Simulation summary

compound, case, method, zinc-67 nuclear quadrupole coupling constant (NQCC) [MHz], Voronoi atomic spin population ρ [electrons]
ZnO, "vanadium dopant on a zinc site, charge +2, spin 1/2, about Cs symmetry, nucleus: Zn with 4 O at 1.94 to 2.10 Å, 3.28 Å from the atom with the most spin, mean of 4 alike", DD-PBE0 on HSE06 geometries, 23.0, 0.002